Computed values

## β-Si₃N₄, H interstitial next to Si on the N site (Hᵢ–Si_N), N site with Si coordination number 3 and average bond distance 1.74 Å, supercell moment 1 μB for charge -1, 0 μB for charge -2, metastable atomic arrangement for charge -1
r2SCAN results
remark: one charge is never the lowest (negative U); the pair isn't bound at some charges; from an extrapolated curve; such barriers missed their lab check, and real ones can be far lower
height of the crossing point above the initial-state minimum in the configuration coordinate diagram, hole capture at q = -2: 1.67 eV

## monoclinic ZrO₂, C atom occupying an O lattice site (C_O), O site with Zr coordination number 3 and average bond distance 2.09 Å, supercell moment 1 μB for charge +1, 0 μB for charge 0, metastable atomic arrangement for charge 0
DD-r2SCAN results
remark: one charge is never the lowest (negative U); the host also self-traps holes; such barriers missed their lab check, and real ones can be far lower
height of the crossing point above the initial-state minimum in the configuration coordinate diagram, hole capture at q = 0: 1.95 eV
Marcus barrier height for hole trapping at the defect with charge 0: 1.91 eV